tetragonal Zr4NiZn3 (P4/mmm, no. 123) by SevenNet-0 (machine-learned potential) => second-order elastic constant C44 31.29 GPa, ν (Hill average) 0.439, isotropic aggregate VP 4.292 km/s, polycrystalline transverse sound velocity 1.418 km/s, θD from elastic constants 183.1 K
tetragonal ScMnS2 (P4/mmm, no. 123) by DFT-r2SCAN => ν (Hill average) 0.280, isotropic aggregate VP 6.400 km/s, polycrystalline transverse sound velocity 3.536 km/s, θD from elastic constants 451.3 K
Ga2Al5As2Sb5 (R3m), neutral Ga-on-Sb antisite (site 5 of 5), 42-atom cell by DFT-r2SCAN => average outward displacement of the defect's nearest neighbors -0.150 Å, largest atomic shift in the host crystal 0.183 Å
TiCoGe (P31m), Ag substituting for Ti, 1 in 9 by DFT-PBEsol => lattice parameter along the a axis 6.102 Å, lattice constant c 3.727 Å, mean dopant-site bond length (CN = 15) 2.864 Å, change in average atomic volume 0.654 %